crystal, case, method, remark, "solute segregation energy, referenced to a substitutional site in bulk Mo (negative values favour segregation) [eV]"
Mg at the Σ17 (530)[001] symmetric tilt grain boundary in bcc Mo, "substituting for Mo 3.6 Å from the boundary plane, one solute atom per 0.87 nm²", r²SCAN, this method missed its lab check, 0.23